Calculated properties

| Compound | Space group | Functional | Result |
|---|---|---|---|
| monoclinic MnSb2S4 | No. 12 | r2SCAN+rVV10 | bulk over shear modulus 2.52; longitudinal sound speed 3.22 km/s; transverse sound speed 1.64 km/s; mean sound speed 1.84 km/s; Debye temperature 191 K; minimum lattice thermal conductivity 0.44 W/(m K) |
| PtAg4 | R-3m | DFT (r2SCAN) | mean Bader charge (Pt) -0.25 e; mean Bader charge (Ag) 0.06 e |
| Y4Mg3Fe | No. 123 | DFT (r2SCAN) | unscreened plasma energy of free electrons 2.98 eV; least unscreened plasma energy over polarisations 2.74 eV; lowest plasmon 11.89 eV; plasmonic quality −ε1/ε2 at 633 nm 0.11; sunlight absorbed by an opaque piece 44 %; daylight through a 10 nm film 31 % |
| BaAlSi4O3N5 | No. 36 | DFT (r2SCAN) | distance to the next valence band 0.03 eV |
| Y2Co2Ge2C | No. 12 | DFT (r2SCAN) | electrons per atom (filled shells, Y 4d) 2.1; electrons per atom (filled shells, Co 3d) 7.8; band centre from the Fermi level (filled shells, Co 3d) -2.44 eV; electrons per atom (filled shells, Ge 4s) 1.4; band centre from the Fermi level (filled shells, Ge 4s) -9.23 eV; electrons per atom (filled shells, Ge 4p) 3.0 |
| SrMg2Au4 | I4/mmm | DFT (r2SCAN) | absorption of a small sphere in water (400 to 700 nm) 18 μm²/μm³; absorption of a small sphere in water (700 to 1350 nm) 4.9 μm²/μm³ |
| RbAg2Pb2F7 | No. 71 | r2SCAN shifted to the HSE06 gap | refractive index at 589 nm (along a) 1.79; refractive index at 589 nm (along b) 1.85; refractive index at 589 nm (along c) 1.80 |
| CuNiTe2 | No. 115 | r2SCAN+rVV10 | interband ε2 (3 eV) 5.6; interband ε2 (5 eV) 7.2 |
| CaNi2Si2 | No. 139 | DFT (r2SCAN) | electrons per atom (filled shells, Ni 3d) 8.9; band centre from the Fermi level (filled shells, Ni 3d) -2.37 eV; electrons per atom (filled shells, Si 3p) 3.3; band centre from the Fermi level (filled shells, Si 3p) -3.43 eV |
| BaBiO3 | No. 74 | DFT (r2SCAN) | states at the Fermi level 0.18 per eV per atom |
| Pd4CuSb2 | No. 123 | DFT (r2SCAN) | resistivity times mean free path along worst axis 10.6 ×10⁻¹⁶ Ω m² |
| Mn3Sn2V(PO4)6 | No. 146 | r2SCAN+U | electrons per atom (filled shells, Mn 3d) 5.0; band centre from the valence band top (filled shells, Mn 3d) -3.05 eV; electrons per atom (filled shells, Sn 5s) 1.3; band centre from the valence band top (filled shells, Sn 5s) -5.04 eV; electrons per atom (filled shells, Sn 5p) 0.8; band centre from the valence band top (filled shells, Sn 5p) -6.03 eV |